Calculated properties

formula  symmetry  system  functional  remark  result
Zr2N2Te  Immm  +3% biaxial strain in the (001) plane  AM05  -  median energy of optical excitations 3.500 eV
trigonal Mo3 S5 Se1  P3m1  -  r²SCAN+D3(BJ)  -  hole eff. mass (directional harmonic avg.) 0.847 m_e
Nb2Ag  Fmmm  -  r2SCAN meta-GGA  -  volume per atom 17.6 Å^3/atom
rhombohedral ordered Mg0.5Cd0.5S0.5Se0.5  R3m  -  vdW-DF-C09  doubtful: it includes the strain energy of another functional's geometry  enthalpy of formation -1.02 eV atom⁻¹